Simulation summary

Task: estimate the DFT-r2SCAN result for tetragonal Fe₃NTi in P4/mmm.
Answer: volume per atom 11.3 Å3/atom

Q: What does PBEsol, from the elastic constants give for rhombohedral PuCm₂O₅ in R3̄m?
A: The longitudinal elastic wave velocity of the polycrystalline aggregate is 4.37 km/s, the v_t (polycrystal) is 2.20 km/s and the Debye temperature θ_D calculated from elastic constants is 302 K.